Calculated properties

Crystal & Symmetry & Functional & Remark & Result & expt. \\
\hline
Co$_{13}$Ir$_{2}$ & P$\bar{1}$, triclinic & r2SCAN & - & maximum local magnetic moment 2.02 Bohr magnetons; magnetisation μ$_{0M}$ 1.78 T; spin polarization ratio at the Fermi energy (absolute value) 60 %; magnetic energy difference ΔE = E$_{other}$ − E$_{FM}$ (lowest-energy other order) 55 meV per magnetic atom & - \\
Ni2MnGa & I4/mmm & r²SCAN+rVV10 & - & maximum local magnetic moment 3.60 Bohr magnetons; magnetisation μ$_{0M}$ 1.16 T; spin polarization ratio at the Fermi energy (absolute value) 2 %; magnetic energy difference ΔE = E$_{other}$ − E$_{FM}$ (lowest-energy other order) 60 meV per magnetic atom & Ni2MnGa (Heusler, Fm-3m): saturation magnetisation = 0.603 T (290 K); Ni2MnGa (L2_1, Fm-3m): ordered moment = 3.86 μB (for Mn) \\
CoCu$_{3}$La$_{4}$ & Pmm2, orthorhombic & r²SCAN+rVV10 & - & maximum local magnetic moment 1.17 Bohr magnetons; magnetisation μ$_{0M}$ 0.02 T; spin polarization ratio at the Fermi energy (absolute value) 3 %; magnetic energy difference ΔE = E$_{other}$ − E$_{FM}$ (lowest-energy other order) -9 meV per magnetic atom & - \\
Cu$_{2}$FeO$_{4}$ & Imma, orthorhombic & r²SCAN+U & - & maximum local magnetic moment 3.98 Bohr magnetons; magnetisation μ$_{0M}$ 0.00 T; magnetic energy difference ΔE = E$_{other}$ − E$_{FM}$ (lowest-energy other order) -35 meV per magnetic atom & - \\
Fe$_{6}$GaN$_{2}$Ni & Fm$\bar{3}$m, cubic & r2SCAN & - & maximum local magnetic moment 2.35 Bohr magnetons; magnetisation μ$_{0M}$ 1.66 T; spin polarization ratio at the Fermi energy (absolute value) 82 %; magnetic energy difference ΔE = E$_{other}$ − E$_{FM}$ (lowest-energy other order) 15 meV per magnetic atom & - \\
Mn3Ni12Sb & Im-3m & r2SCAN & - & maximum local magnetic moment 3.55 Bohr magnetons; magnetisation μ$_{0M}$ 1.11 T; spin polarization ratio at the Fermi energy (absolute value) 23 %; magnetic energy difference ΔE = E$_{other}$ − E$_{FM}$ (lowest-energy other order) 60 meV per magnetic atom & - \\
CoNb2O6 & P42/mnm & r²SCAN+rVV10 & - & maximum local magnetic moment 2.55 Bohr magnetons; magnetisation μ$_{0M}$ 0.00 T; magnetic energy difference ΔE = E$_{other}$ − E$_{FM}$ (lowest-energy other order) -5 meV per magnetic atom & - \\
Ga$_{2}$NiSe$_{4}$ & C2, monoclinic & r2SCAN & - & maximum local magnetic moment 1.38 Bohr magnetons; magnetisation μ$_{0M}$ 0.00 T; magnetic energy difference ΔE = E$_{other}$ − E$_{FM}$ (lowest-energy other order) -8.9 meV per magnetic atom & - \\
U$_2$RhGa$_3$ & P6$_3$/mmc & r2SCAN & - & maximum local magnetic moment 1.84 Bohr magnetons; magnetisation μ$_{0M}$ 0.00 T; spin polarization ratio at the Fermi energy (absolute value) 0.00 %; magnetic energy difference ΔE = E$_{other}$ − E$_{FM}$ (lowest-energy other order) -15 meV per magnetic atom & - \\
Pd$_{6}$UY & P4/mmm, tetragonal & r2SCAN & the magnetic order is undecided & maximum local magnetic moment 1.87 Bohr magnetons; magnetisation μ$_{0M}$ 0.17 T; spin polarization ratio at the Fermi energy (absolute value) 43 % & - \\
Mg$_{2}$Y$_{13}$ & C2/m, monoclinic & r2SCAN & - & maximum local magnetic moment 0.36 Bohr magnetons; magnetisation μ$_{0M}$ 0.00 T; spin polarization ratio at the Fermi energy (absolute value) 0.00 % & - \\
BaMn$_{2}$O$_{7}$Si$_{2}$ & C2/c, monoclinic & r²SCAN+U & - & maximum local magnetic moment 4.15 Bohr magnetons; magnetisation μ$_{0M}$ 0.00 T; magnetic energy difference ΔE = E$_{other}$ − E$_{FM}$ (lowest-energy other order) -18 meV per magnetic atom & - \\